Calculated properties

We ran HSE03 on the (110) facet of SrMgLaIn intermetallic in F-43m, no. 216 (slab thickness = 11.2 Å) and found that its work function is 3.21 eV.
We ran DFT-HSE06 on the neutral silver vacancy (site 1 of 2) in RbAgBr3 (rubidium silver bromide) in I4/m, no. 87 (30-atom cell, chemical potentials of the pure elements) (remark: doubtful: it includes the strain energy of another functional's geometry) and found that its defect formation energy is 1.71 eV.
When the (001) facet of YNi2Zn4 intermetallic in P4_2/mnm, no. 136 (slab thickness = 10.1 Å) is calculated with DFT (LDA), the density of states within about 0.2 eV of the Fermi level is 0.572 states/eV per atom.
We ran DFT-PBEsol on TlNi3O6 (thallium nickel oxide) in C2/m, no. 12 and found that its density of states within about 0.2 eV of the Fermi level is 0.708 states/eV per atom.